Simulation summary

We ran DD-r2SCAN on the P_Si–V_O pair in quartz (silica) (P3221) (μ_tot(q = +3) = 0 μB, μ_tot(q = +2) = 1 μB, q = +3 in a metastable atomic configuration) (remark: the pair isn't bound at some charges; an unsure charge correction) and found that its configuration coordinate displacement ΔQ for the +3/+2 transition is 4.57 amu^½ Å and its max. atomic displacement, +3/+2 is 0.59 Å.
We ran r2SCAN on a vacancy of Hf in monoclinic HfO2 (P21/c) (net spin 0 μB at charge -2 and 1 μB at charge -3, in a metastable form at charge -2) (remark: one charge is never the lowest (negative U)) and found that its configuration coordinate displacement ΔQ for the -2/-3 transition is 6.38 amu^½ Å and its max. atomic displacement, -2/-3 is 0.90 Å.
We ran r2SCAN on the V_C–V_C pair in 4H-silicon carbide (P63mc) (hk configuration on C sites, total magnetic moment 0 μ_B for q = +2 and 1 μ_B for q = +1) and found that its configuration coordinate displacement ΔQ for the +2/+1 transition is 1.49 amu^½ Å and its max. atomic displacement, +2/+1 is 0.19 Å.
We ran DD-r2SCAN on Te on Si's site next to a vacancy of Si in diamond cubic Si (Fd-3m) (net spin 1 μB at charge +1 and 2 μB at charge 0) (remark: the spin is unsure) and found that its configuration coordinate displacement ΔQ for the +1/0 transition is 3.40 amu^½ Å and its max. atomic displacement, +1/0 is 0.26 Å.
We ran DD-r2SCAN on the Ge_N defect in beta-silicon nitride (P63/m) (on N bonded to 3 Si at 1.73 Å on average, magnetization 0 μB per cell at charge +1 and 1 μB per cell at charge 0) (remark: one charge is never the lowest (negative U)) and found that its configuration coordinate displacement ΔQ for the +1/0 transition is 3.85 amu^½ Å and its max. atomic displacement, +1/0 is 0.41 Å.
We ran HSE06 on the Rh_Ga defect in wurtzite gallium nitride (total spin moment of 0 μB in the +2 charge state and 1 μB in the +1 charge state) and found that its configuration coordinate displacement ΔQ for the +2/+1 transition is 1.54 amu^½ Å and its max. atomic displacement, +2/+1 is 0.14 Å.